When MgBa2O3 (space group #15) is calculated with r2SCAN+U ΔSCF, the Ce³⁺ Stokes shift is 0.69 eV.
When Y2Si4CN6 (space group #14) (site: Y1) is calculated with r2SCAN+U ΔSCF, the Ce³⁺ Stokes shift is 0.48 eV.
We ran r2SCAN+U ΔSCF on Sr3K2Br8 (space group #12) and found that its Ce³⁺ Stokes shift is 0.11 eV.
When Gd3NCl6 (space group #2) is calculated with PBEsol ΔSCF, the Ce³⁺ Stokes shift is 0.36 eV.